DFT results

When an O vacancy near the interface of amorphous ZrO2 on amorphous Al2O3 (0.1 Å into the amorphous Al2O3 from interface 1, at a site bonded to 2 Al + 1 Zr) is calculated with r2SCAN (remark: one site in one model; a metastable level in HSE06; the same calculation in HSE06 missed its lab check), the transition level above valence band of amorphous ZrO2 (+1/0) is 2.70 eV.